With r2SCAN meta-GGA, we obtain for Rb2SICl3Br2 [Fmm2] (on the lattice of Cs2SICl3Br2) a mean electronic relative permittivity of 3.772 and a long-wavelength refractive index (mean over directions) of 1.942.